{"formula": "ZnInGaO4", "sg": "R3m, no. 160", "case": "Ba substitutional on In, ordered approximant, -1 charged defect, excl. free-carrier scattering, directional avg.", "xc": "r2SCAN + T-matrix and Boltzmann transport", "remark": "this method missed its lab check on dopants that give free carriers; the defect's scattering is probably a little low; the real, disordered material conducts heat much less well", "threshold defect concentration (lowering the lattice thermal conductivity at 300 K by 10%) [cm⁻³]": 4.1e+19, "threshold defect concentration (lowering the lattice thermal conductivity at 300 K by 50%) [cm⁻³]": 8.3e+20}
{"formula": "GaN", "case": "W substitutional on Ga, q = +1, 2 unpaired e⁻, directional avg., excl. free-carrier scattering", "xc": "r2SCAN + T-matrix and Boltzmann transport", "remark": "this method missed its lab check on dopants that give free carriers; the defect's scattering is probably a little low; leaves out scattering by the defect's spin or reorientation", "threshold defect concentration (lowering the lattice thermal conductivity at 300 K by 10%) [cm⁻³]": 3.1e+18, "threshold defect concentration (lowering the lattice thermal conductivity at 300 K by 50%) [cm⁻³]": 5.6e+19}
{"formula": "C", "sg": "Fd-3m", "case": "Ni on C's site, charge +2, no free-carrier scattering", "xc": "r2SCAN + T-matrix and Boltzmann transport", "remark": "this method missed its lab check on dopants that give free carriers", "threshold defect concentration (lowering the lattice thermal conductivity at 300 K by 10%) [cm⁻³]": 1.6e+18, "threshold defect concentration (lowering the lattice thermal conductivity at 300 K by 50%) [cm⁻³]": 2.5e+19}
{"formula": "InP", "case": "Ni at an interstitial site, net charge: +1, unpaired electrons: 1, free-carrier scattering omitted", "xc": "r2SCAN + T-matrix and Boltzmann transport", "remark": "this method missed its lab check on dopants that give free carriers; the defect's scattering is probably a little low; leaves out scattering by the defect's spin or reorientation", "threshold defect concentration (lowering the lattice thermal conductivity at 300 K by 10%) [cm⁻³]": 3.2e+18, "threshold defect concentration (lowering the lattice thermal conductivity at 300 K by 50%) [cm⁻³]": 5e+19}
{"formula": "Ge", "case": "substitutional Nb atom, neutral charge state, 1 unpaired electron, off-site Nb, resembling a vacancy–interstitial pair", "xc": "r2SCAN + T-matrix and Boltzmann transport", "remark": "this method missed its lab check; leaves out scattering by the defect's spin or reorientation; rough, as its electronic state depends on the k-points", "threshold defect concentration (lowering the lattice thermal conductivity at 300 K by 10%) [cm⁻³]": 4.9e+18, "threshold defect concentration (lowering the lattice thermal conductivity at 300 K by 50%) [cm⁻³]": 7.4e+19}
{"formula": "Si", "case": "Cu at an interstitial site, charge-neutral, 1 unpaired spin", "xc": "PBEsol (partly with r2SCAN force constants) + T-matrix and Boltzmann transport", "remark": "the same calculation in r2SCAN missed its lab check; leaves out scattering by the defect's spin or reorientation; sensitive to a small gap between the defect's levels", "threshold defect concentration (lowering the lattice thermal conductivity at 300 K by 10%) [cm⁻³]": 3.2e+18, "threshold defect concentration (lowering the lattice thermal conductivity at 300 K by 50%) [cm⁻³]": 9.6e+19}
{"formula": "monoclinic ZrO2", "sg": "P2_1/c, no. 14", "case": "oxygen monovacancy (V_O), uncharged defect at a 4-coordinated O site, mean over crystal directions", "xc": "PBEsol (partly with r2SCAN force constants) + T-matrix and Boltzmann transport", "remark": "the same calculation in r2SCAN missed its lab check; the host's anharmonic force constants fit less well than usual; a lower structure may have been missed; this charge state may not be the stable one", "threshold defect concentration (lowering the lattice thermal conductivity at 300 K by 10%) [cm⁻³]": 2.6e+20}
{"formula": "GaAs", "case": "Mn at an interstitial site, defect charge +2, spin moment 5 μB, phonon-electron scattering not included", "xc": "r2SCAN + T-matrix and Boltzmann transport", "remark": "this method missed its lab check on dopants that give free carriers; the defect's scattering is probably a little low; leaves out scattering by the defect's spin or reorientation", "threshold defect concentration (lowering the lattice thermal conductivity at 300 K by 10%) [cm⁻³]": 2.2e+19, "threshold defect concentration (lowering the lattice thermal conductivity at 300 K by 50%) [cm⁻³]": 3.3e+20}
{"formula": "ZnO", "case": "Fe at an interstitial site, q = +3, 5 unpaired e⁻, directional avg., excl. free-carrier scattering", "xc": "PBEsol (partly with r2SCAN force constants) + T-matrix and Boltzmann transport", "remark": "the same calculation in r2SCAN missed its lab check on dopants that give free carriers; the defect's scattering is probably a little low; leaves out scattering by the defect's spin or reorientation", "threshold defect concentration (lowering the lattice thermal conductivity at 300 K by 10%) [cm⁻³]": 5.2e+18, "threshold defect concentration (lowering the lattice thermal conductivity at 300 K by 50%) [cm⁻³]": 7.9e+19}
{"formula": "rutile SnO2", "sg": "P42/mnm", "case": "Al on Sn's site, neutral, 1 unpaired electron, averaged over directions", "xc": "HSE06 (partly with r2SCAN force constants) + T-matrix and Boltzmann transport", "remark": "the same calculation in r2SCAN missed its lab check; leaves out scattering by the defect's spin or reorientation", "threshold defect concentration (lowering the lattice thermal conductivity at 300 K by 10%) [cm⁻³]": 2.2e+19, "threshold defect concentration (lowering the lattice thermal conductivity at 300 K by 50%) [cm⁻³]": 2.8e+20}
{"formula": "monoclinic HfO2", "sg": "P21/c", "case": "interstitial Mg, charge +2, no free-carrier scattering, averaged over directions", "xc": "HSE06 (partly with r2SCAN force constants) + T-matrix and Boltzmann transport", "remark": "the same calculation in r2SCAN missed its lab check on dopants that give free carriers; the defect's scattering is probably a little low; the host's anharmonic force constants fit less well than usual", "threshold defect concentration (lowering the lattice thermal conductivity at 300 K by 10%) [cm⁻³]": 4.7e+19, "threshold defect concentration (lowering the lattice thermal conductivity at 300 K by 50%) [cm⁻³]": 7.9e+20}
{"formula": "MgO", "case": "Cr substitutional on Mg, uncharged, 4 unpaired e⁻", "xc": "PBEsol (partly with r2SCAN force constants) + T-matrix and Boltzmann transport", "remark": "the same calculation in r2SCAN missed its lab check; leaves out scattering by the defect's spin or reorientation; may not be converged in the phonon mesh; sensitive to a small gap between the defect's levels", "threshold defect concentration (lowering the lattice thermal conductivity at 300 K by 10%) [cm⁻³]": 4.1e+19, "threshold defect concentration (lowering the lattice thermal conductivity at 300 K by 50%) [cm⁻³]": 7e+20}